Simulation summary

BEEF-vdW on rev-vdW-DF2 geometries run on HfO₂(001) (monoclinic, clean surface), ordered monolayer of the sulfonic acid C8H18O3S (R-SO3H → RSO3* + H*, R = octyl, H* on a surface anion) (remark: not checked against measurements; a small difference, which magnifies errors; at one density or more, includes a rearrangement of the surface) finished: differential reaction energy per molecule from 2.53 to 3.79 molecules/nm² (negative = favorable) = -2.0 eV
r2SCAN+rVV10 run on bare Cu(100) surface, inhibitor layer of (dimethylamino)trimethylsilane (bound by SiMe3(NMe2) → SiC5H14N* + ½ H2), 1.01 nm² surface unit cell (remark: this method missed its lab check on layers' densities and losses; the full layer is unfavourable at 200 °C and 100 Pa) finished: reaction energy per added molecule from 1 to 2 per nm² = -0.29 eV